## BaMnNiP2 [I-4m2, #119], shear strain of +1.5% between the [001] and [100] directions
HSE results
calculated band gap: 0.00 eV

## Ti2Mn2Co2AlGe [P-4m2]
r²SCAN results
remark: doubtful
net magnetization: 0.98 Bohr magnetons per atom

## Ag2BaPd [Cmcm, #63], biaxially strained by +1.6% in the (100) plane
GGA-PBEsol results
mean atomic volume: 24.3 A^3/atom

## MgO6TaV [Cm, #8]
HSE results
calculated smallest direct gap: 4.035 eV

## C2N2TaTi3 [R-3m, #166], (10-10)-plane biaxial strain: +2.25%, cell clamped out of plane
GGA-PBEsol results
density of electronic states g(E) within roughly 0.2 eV on either side of the Fermi level: 0.370 states/eV per atom
ΔE vs. the undeformed cell: 21.18 meV per atom
mean in-plane stress σ∥ (positive = tensile): 14.64 GPa

## LiZnFeO3 [C2]
r²SCAN results
D_calc: 5.318 g/cm3
average nearest-neighbor distance ⟨dNN⟩: 2.042 Å
cell parameter a: 5.054 Å
unit-cell parameter b: 9.028 Å
c: 2.985 Å
∠(a, c) of the conventional cell: 126.1 deg

## K3Ag3SbAs [R3m], at 3 GPa
rVV10 results
calculated smallest direct gap: 0.886 eV

## ZrSn2S6 [P-31m], P-31m order with 67% unlike pairs
r2SCAN+D3(BJ) results
mean atomic volume: 23.3 A^3/atom

## AlBN4Sc2 [P-6m2, #187]
SevenNet-0 (machine-learned potential) results
mean atomic volume: 11.5 A^3/atom

## NbAg4 [I4/m]
RPA@r2SCAN results
heat of formation: 0.32 eV atom⁻¹

## NO2 [P21/c]
r2SCAN+D3(BJ) results
remark: doubtful
effective mass of electrons: 4.19 mₑ

## FeSn2 [Fddd], spins ferromagnetic
AM05 results
density of electronic states g(E) within roughly 0.4 eV on either side of the Fermi level: 0.768 states/eV per atom
spin polarization P close to the Fermi level: -29.41 %
maximum local spin moment: 1.684 μB
measured: FeSn2 (C16 (CuAl2 type), I4/mcm): ordered moment = 1.64 μB (for Fe, 5 K)